DFT results

compound  system  theory  mean length of the stretching bonds [Å]
low-cristobalite SiO2(101) (single-silanol coverage: 4.9 nm⁻²)  band of the Si-O stretch of OH bonded to Hf and Si (one mode per cell) at the reacting site before the step Hf-O-H* + SiMe3(NMe2) → Hf-O-SiMe3* + HNMe2 (earlier: HfCl4 binds at O-H and loses Cl as HCl, then H2O replaces the grafted group's Cl with OH, releasing HCl (three times)), 1.6 nm² cell  rev-vdW-DF2  1.682